[DFT (r2SCAN)] ordered InP0.5As0.25Sb0.25 (space group No. 82): mean electron mass = 0.03 electron masses
[DFT (PBEsol)] Sc3GeS2 (space group No. 71): density of states within about 0.4 eV of the Fermi level = 0.328 states/eV per atom
[DFT (r2SCAN)] Zr2CN (space group Pmmm), 3 + 3 superlattice: mean distance from C to its 6 nearest neighbours = 2.321 Å
[DFT (PBEsol)] CaLaCu2Si4 (calcium lanthanum copper silicide) (space group No. 38): volume = 17.7 Å³ per atom